DFT results

SevenNet-0 (machine-learned potential) run on Pb₃Se₄ [Pbam, #55] finished: shear modulus (Hill average) = 10.84 GPa, Young's modulus (Hill average) = 26.75 GPa, Poisson's ratio (Hill average) = 0.234, longitudinal speed of sound in a polycrystal = 2.104 km/s, transverse speed of sound in a polycrystal = 1.239 km/s, elastic Debye temperature = 129.4 K
MACE-MPA-0 (machine-learned potential) run on CsScSeTe [R3m] finished: bulk modulus = 33 GPa